Computed values

crystal	space group	system	method	result
hexagonal magnesium boron nitride	-	(11-20) in-plane biaxial strain of +1%	RS-DDH	theoretical band gap Eg 3.24 eV
hafnium nitride (HfN)	No. 194	-	DFT-PBEsol	ρλ along the c-axis 5.906 10⁻¹⁶ Ω m²